DFT results

Compound & Space group & System & Functional & Remark & Result \\
\hline
HfSSe/PtSeTe heterobilayer & - & - & r2SCAN+rVV10 with HSE06 band edges & unreliable, as it has next to no gap; this method failed a lab check: barrier for holes & hole barrier from the lower sheet into the upper 1.24 eV \\
Fm$\bar{3}$m barium oxide (100)/P$\bar{3}$m1 Sm$_{2}$O$_{2}$Se (01$\bar{1}$1) heterointerface & - & - & r2SCAN+rVV10 with HSE06 band edges & 4f levels left out & valence offset (film less substrate) -1.70 eV; conduction offset (film less substrate) -1.45 eV \\
tetragonal AlCo$_{4}$Fe$_{5}$ & P4/mmm & compare: mixture & DFT-PBEsol & - & volume in PBEsol 11.10 Å³ per atom; formation energy in PBEsol -0.079 eV per atom; largest moment on an atom in PBEsol 2.72 μB \\
C2/m tantalum diarsenide (100) on top of F$\bar{4}$3m copper(I) iodide (110) & - & - & r2SCAN+rVV10 & this method failed a lab check: work of separation & work of separation 0.728 J/m² \\
Pm$\bar{3}$m potassium magnesium fluoride (100) on top of I4$_{1}$/a strontium tungstate (001) & - & - & r2SCAN+rVV10 & - & work of separation 0.953 J/m²; shortest distance across 2.16 Å; interface dipole 0.623 eV \\
rhombohedral Hf$_{2}$ZnCaO$_{6}$ & R$\bar{3}$ & - & DFT-r2SCAN & - & computed band gap 4.70 eV \\
Fd$\bar{3}$m carbon (100) contacted by Pnma chrome carbide (100), coincidence cell 3 & - & - & r2SCAN+rVV10 with HSE06 band edges & this method failed a lab check: a barrier's change between two metals on one substrate & electron barrier 4.31 eV; hole barrier 0.995 eV \\
R$\bar{3}$m strontium orthovanadate (0001)/P4mm barium titanate (100) heterointerface & - & - & r2SCAN+rVV10 with HSE06 band edges & - & valence offset (film less substrate) -0.493 eV; conduction offset (film less substrate) 1.46 eV \\
Fm$\bar{3}$m rhodium (100) on top of Fm$\bar{3}$m lithium chloride (100) & - & - & r2SCAN+rVV10 & this method failed a lab check: work of separation & work of separation 0.656 J/m² \\
platinum diselenide/MoSTe heterobilayer & - & - & r2SCAN+rVV10 with HSE06 band edges & this method failed a lab check: barrier for holes & hole barrier from the lower sheet into the upper 0.916 eV \\
Sc3MgO & P3m1 & - & DFT-r2SCAN & the magnetic order is undecided & largest atomic moment 0.47 μB; magnetisation 0.00 T; size of the spin polarisation at Fermi level 0.00 %; lead of parallel spins over the best other order -1 meV per magnetic atom \\
R3m barium titanate (11$\bar{2}$0)/Pnnm indium monosulfide (010) heterointerface & - & - & r2SCAN+rVV10 with HSE06 band edges & - & valence offset (film less substrate) -2.50 eV; conduction offset (film less substrate) -0.721 eV \\
P6$_{3}$/mmc niobium diselenide (0001) on top of F$\bar{4}$3m zinc selenide (100) & - & - & r2SCAN+rVV10 & - & shortest distance across 2.58 Å; interface dipole 0.120 eV \\
Fm$\bar{3}$m magnesium silicide (111) on top of P$\bar{3}$m1 MgBe$_{2}$N$_{2}$ (0001) & - & - & r2SCAN+rVV10 & - & work of separation 0.544 J/m²; shortest distance across 2.40 Å; interface dipole 0.539 eV \\
P3$_{1}$21 germanium dioxide (10$\bar{1}$0) contacted by P2$_{1}$/c molybdenum dioxide (100) & - & - & r2SCAN+rVV10 with HSE06 band edges & this method failed a lab check: a barrier's change between two metals on one substrate & electron barrier 0.872 eV; hole barrier 4.56 eV \\
molybdenum diselenide/MoSSe heterobilayer & - & - & r2SCAN+rVV10 & - & binding energy 17.4 meV/Å²; spacing 3.55 Å; interface dipole 0.00516 eV \\
Si$_{0.25}$Ge$_{0.625}$Sn$_{0.125}$/SiGe (25% Ge) on a (001) Si$_{0.75}$Ge$_{0.25}$ substrate & - & - & HSE06 + spin-orbit coupling & - & electron barrier from the first layer into the second -0.153 eV; hole barrier from the first layer into the second 0.786 eV; computed first layer's gap 0.387 eV; computed second layer's gap 1.02 eV \\
P4$_{2}$/mnm tin dioxide (110)/Pnma germanium monosulfide (100) heterointerface & - & - & r2SCAN+rVV10 with HSE06 band edges & - & valence offset (film less substrate) -2.95 eV; conduction offset (film less substrate) -1.78 eV \\
cubic FeHfSb & F$\bar{4}$3m & partner: sapphire(0001) & a learned potential, on a structure that it relaxed and DFT didn't & - & work of adhesion to sapphire(0001) by a learned potential, on a structure that it relaxed and DFT didn't 2.71 J/m² \\
Fm$\bar{3}$m sodium chloride (100) on top of P4mm barium titanate (100), coincidence cell 2 & - & - & r2SCAN+rVV10 & - & work of separation 0.410 J/m²; shortest distance across 2.48 Å; interface dipole -0.314 eV \\
Cmcm tantalum(V) nitride (110)/Cm AlGa$_{3}$N$_{4}$ (010) [wurtzite (11-20)] heterointerface & - & - & r2SCAN+rVV10 with HSE06 band edges & - & valence offset (film less substrate) 0.0118 eV; conduction offset (film less substrate) -1.49 eV \\
P42/mnm TaO2(100) on P63/mmc WSe2(0001) & - & - & r2SCAN+rVV10 & - & shortest distance across 3.07 Å; interface dipole 0.124 eV \\
I-42d AgInS2(101) on P2/c ScNbO4(010) & - & - & r2SCAN+rVV10 with HSE06 band edges & - & valence offset (film less substrate) 2.38 eV; conduction offset (film less substrate) -1.31 eV \\
Ti6BeGe2 & P-62m & - & DFT-r2SCAN & - & formation energy -0.48 eV/atom \\
Fm$\bar{3}$m indium monotelluride (100) on top of P4$_{2}$/nmc zirconia (100), coincidence cell 3 & - & - & r2SCAN+rVV10 & this method failed a lab check: work of separation & work of separation 0.609 J/m² \\
GaAsSb (31.25% Sb)/InAlAs (12.5% In) on a (001) In$_{0.125}$Al$_{0.875}$As substrate & - & - & HSE06 + spin-orbit coupling & - & electron barrier from the first layer into the second 0.199 eV; hole barrier from the first layer into the second 0.879 eV; computed first layer's gap 0.867 eV; computed second layer's gap 1.95 eV \\
tungsten carbide/indium arsenide (110) stack & - & - & r2SCAN with HSE06 band edges & this method failed a lab check: a barrier's change between two contacts on one III–V crystal; this method failed a lab check: a barrier's change between two nitrides or other such compounds on Si or Ge & electron barrier -0.632 eV; hole barrier 0.881 eV \\
P6$_{3}$mc aluminum nitride (11$\bar{2}$0) on top of P$\bar{3}$m1 SrMg$_{2}$N$_{2}$ (10$\bar{1}$1), coincidence cell 3 & - & - & r2SCAN+rVV10 & - & work of separation 1.67 J/m²; shortest distance across 1.84 Å; interface dipole 1.93 eV \\
Fm$\bar{3}$m magnesium oxide (100)/P$\bar{3}$m1 CaMg$_{2}$As$_{2}$ (0001) heterointerface, coincidence cell 2 & - & - & r2SCAN+rVV10 with HSE06 band edges & - & valence offset (film less substrate) -3.48 eV; conduction offset (film less substrate) 1.37 eV \\
Fm$\bar{3}$m copper (110) on top of F$\bar{4}$3m boron arsenide (110), coincidence cell 3 & - & - & r2SCAN+rVV10 & - & shortest distance across 2.02 Å; interface dipole -0.513 eV \\
amorphous SiO$_{2}$/HfO$_{2}$ stack with an oxide layer whose cations are 75% barium and 25% thallium & - & - & DFT-r2SCAN & a learned potential made the glass & threshold shift -1.21 V; added thickness 2.99 Å; energy per cation from its crystalline oxide -1.21 eV \\
Fm-3m BaS(100) on P4/nmm BaHBr(001), fit 2 & - & - & r2SCAN+rVV10 & - & work of separation 0.236 J/m²; shortest distance across 3.59 Å; interface dipole -0.519 eV \\